Al [Fm-3m], vacancy-mediated Ni diffusion, substitutional on the Al site, paired with V_Al by DFT-r2SCAN → Ni magnetic moment in the lowest-energy configuration 0 μ_B, ground-state relaxation volume -13.0 Å³, closest Ni-Al contact in the lowest-energy structure 2.70 Å